DFT results

## NbMn4Sn [F-43m]
r2SCAN meta-GGA results
cell volume per atom: 14.6 Å³/atom

## Sr2Pd4Zn5 intermetallic [Fmmm, no. 69]
r2SCAN meta-GGA results
Sr-site Vzz: 8.68 ×10²¹ V/m²
η of the EFG at Sr: 0.02
absolute value of eQV_zz/h at the strontium nucleus: 64.0 MHz
highest-frequency Sr NQR line: 10.7 MHz
Pd-site Vzz: -1.67 ×10²¹ V/m²
η of the EFG at Pd: 0.12

## yttrium manganese carbide (Y11Mn12C18) [I-43m, no. 217]
r2SCAN meta-GGA results
Y 4d orbital occupancy per atom: 2.0
Mn 3d orbital occupancy per atom: 5.7
occupied Mn 3d band center relative to the Fermi level: -2.81 eV
C 2p orbital occupancy per atom: 3.3
occupied C 2p band center relative to the Fermi level: -3.93 eV

## CsLaZnTe3 [Cmcm]
r²SCAN+rVV10 results
theoretical logarithmic volume derivative of the minimum direct bandgap: 0.44 eV
bulk modulus: 19.0 GPa